{"compound": "GaAs", "system": "defect pair of an O-on-As substitution and a Mg-on-Ga substitution, Cs geometry, charge q = 0", "method": "PBEsol at r²SCAN's lattice", "mean distance from O to 2 Ga neighbours (for the defect's O, 64-site cell, one k-point) [Å]": 1.962, "bond length Mg-O (at the defect, 64-site cell, one k-point) [Å]": 2.006}